DFT results

According to r2SCAN+rVV10, C2H3O7PU (space group P21/c) has an exfoliation energy of 32.6 meV/Å², an exfoliation energy of 55 meV/atom and a layer ionisation energy of 7.00 eV.
According to r2SCAN+rVV10, CaRuB (space group #129) has an exfoliation energy of 61.7 meV/Å², an exfoliation energy of 163 meV/atom, a layer states at Fermi level of 0.58 per eV per atom, a layer work function of 3.19 eV and a layer thickness between outermost nuclei of 4.32 Å.
According to r2SCAN+rVV10, Bi3TeBr7 (space group P3m1) has an exfoliation energy of 11.6 meV/Å², an exfoliation energy of 63 meV/atom and a layer step in vacuum level of 0.28 eV.
According to r2SCAN+rVV10, BaAsSe2F (space group #2) has an exfoliation energy of 17.5 meV/Å², an exfoliation energy of 34 meV/atom, a layer ionisation energy of 6.01 eV and a layer electron affinity of 4.16 eV.
At the r2SCAN+U+rVV10 level, Fe(CO3)2 (space group P-3) shows an exfoliation energy of 20.3 meV/Å², an exfoliation energy of 42 meV/atom, a layer states at Fermi level of 0.20 per eV per atom and a layer band overlap of 0.52 eV.
At the r2SCAN+rVV10 level, KTaOI4 (space group #5) shows an exfoliation energy of 15.5 meV/Å², an exfoliation energy of 72 meV/atom, a layer ionisation energy of 6.01 eV and a layer electron affinity of 4.91 eV.
According to r2SCAN+rVV10, C7H6CuN5 (space group #4) has an exfoliation energy of 17.1 meV/Å², an exfoliation energy of 24 meV/atom, a layer ionisation energy of 3.56 eV and a layer electron affinity of 1.75 eV.
According to r2SCAN+rVV10, SmYGeI2 (space group P3m1) (remark: 4f levels left out) has an exfoliation energy of 13.6 meV/Å², an exfoliation energy of 42 meV/atom, an exfoliation energy from a better stacking of 13.9 meV/Å² and a layer step in vacuum level of 0.15 eV.
At the r2SCAN+rVV10 level, CH4LiO3P (space group P21/c) shows an exfoliation energy of 9.9 meV/Å², an exfoliation energy of 11 meV/atom, a layer ionisation energy of 6.79 eV and a layer electron affinity of 0.44 eV.
At the r2SCAN+rVV10 level, HfPoSe4 (space group #10) shows an exfoliation energy of 17.2 meV/Å², an exfoliation energy of 77 meV/atom and a layer ionisation energy of 6.18 eV.
At the r2SCAN+rVV10 level, Ca3Cu2Ge2P4 (space group P-3m1) shows an exfoliation energy of 26.8 meV/Å², an exfoliation energy of 32 meV/atom, an exfoliation energy from a better stacking of 52.3 meV/Å², a layer states at Fermi level of 0.06 per eV per atom and a layer band overlap of 0.06 eV.
According to r2SCAN+rVV10, CdTeAt (space group #12) has an exfoliation energy of 18.2 meV/Å², an exfoliation energy of 108 meV/atom and a layer ionisation energy of 5.29 eV.
At the r2SCAN+U+rVV10 level, Co(H2PO2)Cl·H2O (space group Pbca) shows an exfoliation energy of 16.9 meV/Å², an exfoliation energy of 29 meV/atom, a layer ionisation energy of 6.10 eV and a layer electron affinity of 2.37 eV.
According to r2SCAN+U+rVV10, MnF4 (space group #14) has an exfoliation energy of 15.7 meV/Å², an exfoliation energy of 35 meV/atom, a layer ionisation energy of 10.56 eV and a layer electron affinity of 7.65 eV.
At the r2SCAN+rVV10 level, Zn3(TeO3)2Cl2 (space group #12) shows an exfoliation energy of 15.9 meV/Å², an exfoliation energy of 37 meV/atom and a layer ionisation energy of 6.05 eV.
At the r2SCAN+rVV10 level, TlNbOBr4 (space group #5) shows an exfoliation energy of 15.3 meV/Å², an exfoliation energy of 66 meV/atom and a layer ionisation energy of 6.92 eV.
According to r2SCAN+rVV10, KHIBr (space group #6) has an exfoliation energy of 18.7 meV/Å², an exfoliation energy of 102 meV/atom, an exfoliation energy without relaxing the layer of 30.8 meV/Å², a layer step in vacuum level of 1.16 eV and a layer thickness between outermost nuclei of 4.00 Å.
According to r2SCAN+rVV10, TaS3 (space group C2/m) has an exfoliation energy of 20.1 meV/Å², an exfoliation energy of 42 meV/atom, a layer states at Fermi level of 0.10 per eV per atom, a layer work function of 4.71 eV and a layer thickness between outermost nuclei of 7.41 Å.
At the r2SCAN+rVV10 level, TaVSe3 (space group C2/m) shows an exfoliation energy of 22.1 meV/Å², an exfoliation energy of 70 meV/atom and a layer ionisation energy of 5.08 eV.
According to r2SCAN+rVV10, CuTe2Br (space group #14) has an exfoliation energy of 21.1 meV/Å², an exfoliation energy of 110 meV/atom and a layer ionisation energy of 5.27 eV.
According to r2SCAN+rVV10, Ga2Te5 (space group #36) has an exfoliation energy of 18.2 meV/Å², an exfoliation energy of 87 meV/atom, a layer ionisation energy of 5.14 eV and a layer electron affinity of 3.99 eV.
According to r2SCAN+rVV10, Na2SrP2S6·8H2O (space group #15) has an exfoliation energy of 33.4 meV/Å², an exfoliation energy of 68 meV/atom, an exfoliation energy without relaxing the layer of 48.6 meV/Å² and a layer ionisation energy of 5.52 eV.
According to r2SCAN+rVV10, C10H8Hg2N6S4 (space group #15) has an exfoliation energy of 11.2 meV/Å², an exfoliation energy of 23 meV/atom and a layer ionisation energy of 6.39 eV.
According to r2SCAN+rVV10, BaAu2F12 (space group P1) has an exfoliation energy of 10.8 meV/Å², an exfoliation energy of 17 meV/atom and a layer ionisation energy of 10.52 eV.